Calculated properties

[r²SCAN] In2O3 (indium oxide) (Pbca, orthorhombic), (0 1 1)-oriented surface, top layer a half-occupied layer of O, then In (out of In2O), InO (out of In2O), a half-occupied layer of O and In, from the bulk band edges: valence band maximum below the vacuum level = 6.66 eV; vs experimental value: In2O3 (Ia-3): ionisation energy = 8.15 eV
[HSE] Ba2InIrO6 (barium indium iridium oxide) (C2/m, monoclinic), (0 0 1)-oriented surface, top layer a half-occupied layer of In, then O, from the bulk band edges: valence band maximum below the vacuum level = 5.36 eV
[r²SCAN] tetragonal GaAgS2 (1 0 1), top layer S, then Ga, from the bulk band edges: valence band maximum below the vacuum level = 6.14 eV
[r²SCAN] Sr3Zr2O7 (strontium zirconium oxide) (I4/mmm, tetragonal), (0 0 1)-oriented surface, top layer O, then Sr, from the bulk band edges: valence band maximum below the vacuum level = 4.51 eV